DFT results

crystal  symmetry  case  method  remark  result
Sr2ZrTaO6  P-1  neutral O vacancy (site 1 of 3), 30-atom cell  r²SCAN  -  density of states within about 0.4 eV of the Fermi level 0.269 states/eV per atom
Ca₅MnSe₆  C2/m, monoclinic  neutral calcium vacancy (V_Ca) (site 1 of 3), calculated in a cell of 36 atoms  r²SCAN+rVV10  -  theoretical widest gap near the Fermi level 1.484 eV; theoretical gap between filled and empty levels 0.000 eV
NbOBr₂  P1̄, triclinic  two-dimensional (2D) nanosheet, thickness 1 layer  TM  doubtful  hole mass (harmonic mean over directions) 5.294 m_e
ordered Ga₀.₅Al₀.₅As  P3m1, trigonal  neutral arsenic vacancy (V_As) (site 2 of 6), 36-atom supercell, referenced to the pure elements  GGA-PBEsol  doubtful  formation energy 3.10 eV
Sc2CoRh3Sn2  Fmmm  -  r²SCAN  -  transverse speed of sound in a polycrystal 2.640 km/s; elastic Debye temperature 349.0 K
La₂IrIn₈  P4/mmm, tetragonal  neutral indium-on-lanthanum antisite (In_La), calculated in a cell of 33 atoms  HSE12  -  density of states within about 0.4 eV of the Fermi level 0.330 states/eV per atom
SrMg₅Zn₂  Immm, orthorhombic  neutral zinc vacancy (V_Zn), 24-atom supercell, referenced to the pure elements  SCAN+rVV10  doubtful: it includes the strain energy of another functional's geometry  formation energy 1.04 eV
SrCrMn₂F₈  Cmmm, orthorhombic  (100)-oriented surface, thickness t = 10.5 Å  MS0  not the ground state  ionization energy 3.76 eV
PtPdTe2Se2  Pc  (010) surface, 6.5 Å film  HISS+SOC  -  theoretical smallest direct gap 1.721 eV
Sc₃InGa₂N₆  Pm, monoclinic  phosphorus dopant on a nitrogen site (P_N) (next to 3 Ga and 3 Sc), substitution level 1/12  r²SCAN  -  lattice constant a 4.750 Å; lattice constant b 4.499 Å; lattice constant c 7.043 Å; mean distance from the doped site to its 6 nearest neighbours 2.453 Å; change in volume per atom 7.394 %
1T''-VTe₂  -  two-dimensional (2D) nanosheet, thickness 1 layer  DFT-LDA  -  density of states within about 0.2 eV of the Fermi level 0.776 states/eV per atom; spin polarisation near the Fermi level 41.78 %; largest spin moment on one atom 1.147 μB
Ti3RhCo5Ir3  P2/m  -  DFT-LDA  doubtful: it includes the strain energy of another functional's geometry  energy of mixing from Ti3RhCo8 and Ti3RhIr8 in the P2/m structure -39.82 meV/atom
Cu₄Hf₂Se₅S  Pm, monoclinic  -  GGA-PBEsol  doubtful: the gap is so narrow that the bands may be inverted  mean electron effective mass 0.71 m_e
MgCdHgTe3  Cm  (010) surface, 9.2 Å film  r²SCAN+rVV10  -  ionization energy 5.61 eV
Pt₄Cu₅Al  P1̄, triclinic  (100)-oriented surface, thickness t = 8.4 Å  HSE  doubtful: it includes the strain energy of another functional's geometry  surface energy 1.76 J/m2
CaCu₄Zn₄  I4/m, tetragonal  (101)-oriented surface, thickness t = 15.1 Å  HSE03  doubtful: it includes the strain energy of another functional's geometry  surface energy 1.07 J/m2
Mg2Ga  R32  (10-10) surface, 9.2 Å film  SCAN+rVV10  doubtful: it includes the strain energy of another functional's geometry  surface energy 0.84 J/m2
InSbSe₃  -  two-dimensional (2D) nanosheet  r²SCAN  -  lattice constant a 4.019 Å; height between the outermost atoms 6.552 Å
Ba₂Mg₃Al  R3̄m, rhombohedral  neutral aluminum vacancy (V_Al), calculated in a cell of 24 atoms  GGA-PBEsol  -  density of states within about 0.4 eV of the Fermi level 0.846 states/eV per atom
SrPt₂B  P3₂12, trigonal  -  mTASK  -  density of states within about 0.4 eV of the Fermi level 0.319 states/eV per atom
6R-TaS₂  R3m, rhombohedral  titanium dopant on a tantalum site (Ti_Ta) (site 1 of 2), substitution level 1/8  HSE06+D3(BJ)  -  substitution energy -1.09 eV
wurtzite-stannite Ag₂HgSnSe₄  -  molybdenum dopant on a silver site (Mo_Ag), substitution level 1/8  PBEsol+SOC  -  net spin moment of the cell 0.995 μB; largest spin moment on one atom 0.622 μB; largest orbital moment on one atom, in size 0.024 μB
Ir₂As₂TeSe  P2₁, monoclinic  -  MS2  -  onset of strong absorption (10 per μm) 1.939 eV; reflectance at 589 nm 48.50 %; refractive index at 589 nm 5.444; extinction coefficient at 589 nm 0.871; refractive index at 193 nm 1.792; extinction coefficient at 193 nm 2.680
Pd₃Au₄Bi  I4/mmm, tetragonal  neutral gold vacancy (V_Au), calculated in a cell of 32 atoms  GGA-PBEsol  -  density of states within about 0.4 eV of the Fermi level 0.516 states/eV per atom